Computed values

GLLB-SC gives Ga4Al2P3Sb3 (space group P-4m2) (+1.2% uniaxial strain along [110]) a calculated smallest direct gap of 0.669 eV.